Simulation summary

Within DFT-PBE, ScAl2InN4 (Cmmm) (remark: doubtful: the cell and its end members may not have kept one structure) is found to have an enthalpy of mixing ΔH_mix from the Cmmm end members Sc3InN4 and Al3InN4 of 120.1 meV atom⁻¹.